| Compound | System | Method | Remark | Result |
|---|---|---|---|---|
| reaction Rh(C2H4)2(acac)* → Rh(CH3C(O)CHC(CH2)O)(C2H4)2* + H* on Rh(211) precovered with 7.9 O per nm² | 1.78 nm² cell, acac: acetylacetonate | rev-vdW-DF2 | the surface itself rearranges | C-H bond length in the transition state (breaking bond) 1.58 Å; magnitude of the TS imaginary frequency with the slab atoms held fixed 869 cm^-1; Bader charge on the adsorbate in the transition state (net) 0.55 e; ZPE correction to the forward barrier -0.15 eV |
| reaction Ru(CH2CHCH2)2(cod)* + O* → Ru(CH2CHCH2)(CH2CCH2)(cod)* + OH* on Ru(0001) precovered with 7.5 O per nm² | 1.59 nm² cell, cod: 1,5-cyclooctadiene | rev-vdW-DF2 | - | C-H bond length in the transition state (breaking bond) 1.58 Å; d(H–O) at the transition state for the incipient bond 1.11 Å; magnitude of the TS imaginary frequency with the slab atoms held fixed 594 cm^-1; Bader charge on the adsorbate in the transition state (net) -0.40 e; ZPE correction to the forward barrier -0.17 eV |
| *CH3CH2CHC → *CH3CHCHC + *H on the Al/Ru-terminated RuAl(110) facet | - | rev-vdW-DF2 | - | C-H bond length in the transition state (breaking bond) 1.33 Å; magnitude of the TS imaginary frequency with the slab atoms held fixed 261 cm^-1; Bader charge on the adsorbate in the transition state (net) -0.85 e; ZPE correction to the forward barrier -0.12 eV |
| reaction Co(iPr-amd)2* → Co(CH3CH(CH3)NC(CH2)NCH(CH3)CH3)(iPr-amd)* + H* on Si-terminated CoSi2(111) precovered with 6.1 H per nm² | 1.49 nm² cell, iPr-amd: N,N'-diisopropylacetamidinate | rev-vdW-DF2 | - | C-H bond length in the transition state (breaking bond) 1.65 Å; magnitude of the TS imaginary frequency with the slab atoms held fixed 940 cm^-1; Bader charge on the adsorbate in the transition state (net) -1.23 e; ZPE correction to the forward barrier -0.21 eV |
| CHCOH(ads) → CCOH(ads) + H(ads) on the Ir(100) surface | - | rev-vdW-DF2 | - | C-H bond length in the transition state (breaking bond) 1.50 Å; magnitude of the TS imaginary frequency with the slab atoms held fixed 862 cm^-1; Bader charge on the adsorbate in the transition state (net) -0.31 e; ZPE correction to the forward barrier -0.15 eV |